We ran r2SCAN meta-GGA on a (010)-oriented surface of Sc$_2$Ge$_2$Te$_5$ [Cm] (d$_{slab}$ = 5.8 Å) and found that its surface energy is 0.18 J/m2.